Computed values

With PBEsol, we obtain for Al1 F6 Ir1 in R-3 a volume of 11.5 Å³ per atom.

With r2SCAN, we obtain for F6 Pt1 Tl2 in P-3m1 a shear modulus (Hill average) of 12.17 GPa, a Young's modulus (Hill average) of 32.73 GPa, an elastic constant C11 of 56.64 GPa, an elastic constant C12 of 31.71 GPa and an elastic constant C13 of 25.73 GPa.